First-principles data

DFT-r2SCAN gives Nb (space group Im-3m) (in tension along [100], other stresses relaxed) (remark: past the first instability in r2SCAN) an interatomic distance for the most elongated Nb–Nb neighbor pair under 7.5% tensile strain of 3.551 Å, an interatomic distance for the most elongated Nb–Nb neighbor pair under 10% tensile strain of 3.634 Å, an interatomic distance for the most elongated Nb–Nb neighbor pair under 12.5% tensile strain of 3.716 Å, an interatomic distance for the most elongated Nb–Nb neighbor pair under 15% tensile strain of 3.799 Å, an interatomic distance for the most elongated Nb–Nb neighbor pair under 17.5% tensile strain of 3.881 Å and an interatomic distance for the most elongated Nb–Nb neighbor pair under 18.8% tensile strain of 3.923 Å.